DFT results

DFT-r2SCAN predicts that V<sub>2</sub>Pt<sub>3</sub>Zn [P4/mmm] has an average volume per atom of 14.1 A^3/atom. HSE06+D3(BJ) predicts that TiPt<sub>2</sub>Se<sub>3</sub>Te<sub>3</sub> [P3m1] has an average volume per atom of 21.7 A^3/atom. r2SCAN+D3(BJ) predicts that Ga<sub>7</sub>AlTe<sub>3</sub>Se<sub>5</sub> [P3m1] (at 8 GPa) has an average volume per atom of 22.7 A^3/atom. PET-OMat-S (machine-learned potential) predicts that NaSr2Fe2N3 [Cc] has an average volume per atom of 16.2 A^3/atom.